Simulation summary

Calculations on In3 Pt1 Rh2 (P-3m1) with DFT-r2SCAN yield a density of states at the Fermi energy of 0.50 per eV per atom.
With DFT-r2SCAN, we obtain for Al2 Pt1 Y1 Zn1 (I4mm) a density of states at the Fermi energy of 0.43 per eV per atom.
Calculations on Pd1 Pt2 Zn3 (P4/mmm) with DFT-r2SCAN yield a density of states at the Fermi energy of 0.20 per eV per atom.
Calculations on Ag6 Au8 Pt1 (R-3) with DFT-r2SCAN yield a density of states at the Fermi energy of 0.27 per eV per atom.